Computed values

Q: What does r2SCAN+rVV10//rev-vdW-DF2 give for the H-transfer step from adsorbed C2H2 to the Mo(110) surface, C2H2* → CHC* + H* (remark: not checked against measurements)?
A: The surface reaction energy ΔE, each adsorbate in its own cell is -0.08 eV.

Q: What does optB88-vdW//rev-vdW-DF2 give for the reaction CHNH2* → CHNH* + H* on Ru(10-15) (remark: not checked against measurements)?
A: The surface reaction energy ΔE, each adsorbate in its own cell is -0.58 eV.

Q: What does ωB97M-V//r2SCAN+rVV10 give for the reaction O-H* + SiMe2(C2H4CF3)(NMe2) → O-SiMe2(C2H4CF3)* + HNMe2 (SiMe2(C2H4CF3)(NMe2) = (dimethylamino)dimethyl(3,3,3-trifluoropropyl)silane) on methylated amorphous SiO2 with 2.8 Si-CH3/nm² and 1.4 OH/nm² (model of SiOCH) (lateral cell area: 1.45 nm²) (remark: not checked against measurements; one patch of a glass that a learned potential made; the slab may have a lower form)?
A: The E(adsorbed products) − E(separated reactants) is -1.63 eV, the ΔE, separated reactants → separated products is -1.26 eV and the reaction energy for desorption of the gaseous product is 0.37 eV.